DFT results

rev-vdW-DF2 run on SnBiSbTe4 (R3m, #160), freestanding sheet, thickness 1 layer (remark: doubtful) finished: conduction band minimum below the vacuum level = 4.5 eV
WC run on AgBiAsI(11-20) slab (P3m1, #156), 4.3 Å thick layer finished: conduction band minimum below the vacuum level = 3.7 eV